Compound & Case & Functional & Remark & BE(C 1s) relative to E$_{vac}$ of the surface prior to adsorption (single-line experimental calibration) [eV] \\
\hline
dehydrated amorphous SiO$_{2}$ with strained, exposed Si sites and 1.4 free OH/nm² & C atom (in C3H7O; bonded to H, O and 2 C) of reacted iPrOH (split into C3H7O (on Si) and H (on O)), 0.69 nm⁻² coverage & HSE06 ΔSCF on r2SCAN+rVV10 geometries & its lab check passed, but had no case like this; one small patch, and a learned potential made the glass; the surface is metastable, as it has a lower form; other products may be lower & 292.63 \\